DFT results

When Bi4O4ICl3 (P4mm) is calculated with r²SCAN+rVV10, the energy separation ΔE to the next valence band is 0.55 eV.
When AgTaF6 (C2/m) is calculated with r2SCAN, the energy separation ΔE to the next valence band is 0.12 eV.
We ran r2SCAN on BiPb2SbO8 (Cmmm) and found that its energy separation ΔE to the next valence band is 1.64 eV.
When Ag5LiCl6 (C2/m) is calculated with r2SCAN, the energy separation ΔE to the next valence band is 0.03 eV.
When Na2HgThS4 (P2/m) is calculated with r2SCAN, the energy separation ΔE to the next valence band is 0.55 eV.
We ran r2SCAN on ordered inverse spinel magnesium orthostannate (P4122) and found that its energy separation ΔE to the next valence band is 0.00 eV.
We ran r²SCAN+rVV10 on P4O7S (P-1) and found that its energy separation ΔE to the next valence band is 0.00 eV.
We ran r²SCAN+rVV10 on Ca2AsI (R-3m) and found that its energy separation ΔE to the next valence band is 0.00 eV.
When ZnLuRbSe3 (Cmcm) is calculated with r²SCAN+rVV10, the energy separation ΔE to the next valence band is 0.08 eV.
When RbAsP2O8 (P-3) is calculated with r2SCAN, the energy separation ΔE to the next valence band is 0.00 eV.
We ran r2SCAN on Rb3As5O9 (P31m) and found that its energy separation ΔE to the next valence band is 0.00 eV.
We ran r2SCAN on Ca4GeN4 (P21/c) and found that its energy separation ΔE to the next valence band is 0.00 eV.
We ran r2SCAN on AlBaRbF6 (P-31c) and found that its energy separation ΔE to the next valence band is 0.00 eV.
We ran r2SCAN on Mg2PbRb3F9 (P-3m1) and found that its energy separation ΔE to the next valence band is 1.52 eV.
When WYN3 (Cmcm) is calculated with r2SCAN, the energy separation ΔE to the next valence band is 0.21 eV.
When C14H16CdN2O6S (C2/c) is calculated with r²SCAN+rVV10, the energy separation ΔE to the next valence band is 0.11 eV.
When HfMgNa2O4 (P2/m) is calculated with r2SCAN, the energy separation ΔE to the next valence band is 0.02 eV.
When Nb3TiO6 (R-3) is calculated with r²SCAN+U, the energy separation ΔE to the next valence band is 0.35 eV.
When MgH2F4 (Fddd) is calculated with r2SCAN, the energy separation ΔE to the next valence band is 0.07 eV.
When TiCdNa2F8 (Cmmm) is calculated with r2SCAN, the energy separation ΔE to the next valence band is 0.34 eV.
When HfCu2Cs2S4 (C2/m) is calculated with r2SCAN, the energy separation ΔE to the next valence band is 0.33 eV.
We ran r2SCAN on SnBi2SrO6 (R3) and found that its energy separation ΔE to the next valence band is 0.16 eV.
We ran r2SCAN on Ti9Na2O19 (C2/m) and found that its energy separation ΔE to the next valence band is 0.32 eV.
We ran r²SCAN+rVV10 on Cs6O2Te (P31m) and found that its energy separation ΔE to the next valence band is 0.00 eV.